Computed values

* Si12C13P [I-4]: r²SCAN G 188 GPa, Young's modulus 443 GPa
* Ga$_{11}$O$_{48}$Ti$_{2}$V$_{11}$ [P1, no. 1]: r²SCAN G 76 GPa, Young's modulus 199 GPa
* Cs$_{7}$Cu$_{7}$O$_{16}$ [C2/m, no. 12]: r2SCAN+U G 7 GPa, Young's modulus 18 GPa
* H$_{4}$LiNi$_{2}$ [Cmcm, no. 63]: r²SCAN G 48 GPa, Young's modulus 125 GPa